Formula	Symmetry	Case	Theory	D(E) averaged from about 0.4 eV below to about 0.4 eV above EF [states/eV per atom]
LaScGa2	P4/mmm	neutral La on the Ga site (La(Ga)), supercell of 32 atoms	DFT-HSE06	0.528
NbSnTe3Se	Pm	-	HSE03	0.339
ordered BaIn0.5Ga1.5Ge2	P-4m2	Zn replacing In (Zn(In)), on 1 of 4 sublattice sites	SOGGA	0.349
Ba3Zn2SnPb3	Cm	-	DFT-PBEsol	0.335